Simulation summary

ωB97X-D3(BJ) run on gaseous SnCl4(PMe3), name: tetrachloro(trimethylphosphine)tin finished: largest Cl–Sn–P bond angle = 180 °